Computed values

| compound | space group | case | theory | remark | top zone-centre optical mode [cm^-1] |
|---|---|---|---|---|---|
| AsCd$_4$Cs$_2$K$_2$P$_3$ | #8 | 1 GPa | r2SCAN | without LO-TO splitting | 304 |
| gallium aluminum phosphide (Ga$_3$Al$_5$P$_8$) | #156 | - | r2SCAN | without LO-TO splitting | 482 |
| tungsten thiotetrachloride | #2 | 1.5 GPa | rVV10 | without LO-TO splitting | 542 |
| zirconium selenide (Zr$_2$Se) | #194 | under biaxial strain of +1.5% in the (11$\bar{2}$0) plane, other dimensions fixed | r2SCAN | without LO-TO splitting | 227 |
| intermetallic Lu$_2$Pt$_2$Al | #71 | - | PBEsol | without LO-TO splitting | 351 |
| KYSTe | R3m | - | HISS | without LO-TO splitting | 247 |
| RuPtO4 | Cmmm | - | WC | without LO-TO splitting | 738 |
| magnesium lead selenide (Mg$_2$PbSe$_4$) | #121 | - | PBEsol | without LO-TO splitting | 288 |
| zinc silicide (Zn$_3$Si$_5$) | #166 | - | PBEsol | without LO-TO splitting | 311 |
| K$_2$RbP | #225 | - | LDA | without LO-TO splitting | 147 |
| Ca3Hf2ZrO9 | Cmmm | - | PBEsol | without LO-TO splitting | 848 |
| lead cadmium selenide (Pb$_3$CdSe$_4$) | #12 | - | LDA | without LO-TO splitting | 153 |